DFT results

| crystal | system | method | remark | result |
|---|---|---|---|---|
| gas-phase dissociation MgH(tBu) → Mg(tBu) + H | - | CCSD(T)//ωB97X-D3(BJ) | not checked against measurements | 0 K bond dissociation energy 2.87 eV |
| third intermediate in the aqueous cleavage of the Si-N bond of Si(OH)2-NH in the ring Si(OH)2NH(SiH2NH)3 (a cluster model of silicon nitride) by HF2⁻ | 3 further explicit waters, etchant at 1 mol/L, associative path; at this point: adduct | ωB97M-V/SMD//B3LYP-D4 | - | Si–N(leaving group) Wiberg bond index 0.40; IAO-derived charge of the silicon center 1.84 e; leaving N atom charge (IAO) -0.94 e; Si-F Wiberg bond order (new bond) 0.48 |
| free-standing (111) slab of polar orthorhombic (Pca21) ZrO2 with 5 cation layers | polarization along c, 1 F⁻ adsorbed on the positive surface and 1 H⁺ on the negative surface per 46 Å² cell | r²SCAN+rVV10 | not checked against measurements | interlayer spacing between cation layers 1 and 2 (numbered from the positively polarized surface) 2.970 Å; interlayer spacing between cation layers 2 and 3 (numbered from the positively polarized surface) 2.962 Å; interlayer spacing between cation layers 3 and 4 (numbered from the positively polarized surface) 2.970 Å; interlayer spacing between cation layers 4 and 5 (numbered from the positively polarized surface) 2.954 Å |
| wurtzite GaN | H_i defect, charge 0, spin 1/2, about C3v symmetry, nucleus: Ga with 4 N at 1.94 to 1.95 Å, 4.06 Å from the atom with the most spin, mean of 3 alike | HSE06 | this charge is never the stable one; the isotropic part lacks core polarization | ⁶⁹Ga principal hyperfine coupling constant (smallest in magnitude) 72.1 MHz; intermediate-magnitude principal value of the ⁶⁹Ga hyperfine tensor 72.1 MHz; gallium-69 hyperfine parameter along the principal axis of strongest coupling 92.5 MHz |